formula & symmetry & case & method & remark & isotropic part of the ²⁹Si hyperfine tensor [MHz] & ²⁹Si dipolar hyperfine coupling T (A∥ = a_iso + 2T) [MHz] \\
\hline
4H-CSi & P6₃mc & B_C-Fᵢ, 4H polytype, charge +1, spin 1/2, on the quasi-cubic site of C, about Cs symmetry, nucleus: Si with 3 C at 1.84 to 1.87 Å and 1 B at 2.08 Å, 2.08 Å from the atom with the most spin & PBEsol on HSE06 geometries & the isotropic part lacks core polarization & -32.7 & -22.8 \\
α-quartz O₂Si & P3₂21 & C_O-Cuᵢ, charge +1, spin 1, about C1 symmetry, nucleus: Si with 3 O at 1.61 to 1.62 Å and 1 C at 1.79 Å, 1.79 Å from the atom with the most spin & PBEsol on HSE06 geometries & the ground state is unsure; the isotropic part lacks core polarization & 15.4 & -1.27 \\
diamond cubic Si & Fd-3m & In on Si's site next to a vacancy of Si, charge -2, spin 1/2, about C2h symmetry, nucleus: Si with 4 Si at 2.36 to 2.38 Å, 3.94 Å from the atom with the most spin, mean of 4 alike & DD-PBE0 on HSE06 geometries & the isotropic part lacks core polarization & -8.95 & -1.33 \\
β-N₄Si₃ & P6₃/m & Cᵢ center, charge +3, spin 1/2, about Cs symmetry, nucleus: Si with 4 N at 1.70 to 1.86 Å, 2.83 Å from the atom with the most spin, mean of 2 alike & DD-PBE0 on HSE06 geometries & the isotropic part lacks core polarization & -27.8 & -2.40 \\
sinoite (N₂OSi₂) & - & N_O-V_O, charge 0, spin 1/2, about Cs symmetry, nucleus: Si with 1 O at 1.62 Å and 3 N at 1.72 to 1.73 Å, 3.85 Å from the atom with the most spin, mean of 2 alike & HSE06 & the isotropic part lacks core polarization & 1.31 & -0.30 \\